Compound	Space group	Theory	Excess of the least direct gap over the band gap by DD-r2SCANH [eV]
Ag2ZrCl6	#162	DD-r²SCANH with spin-orbit coupling	0.16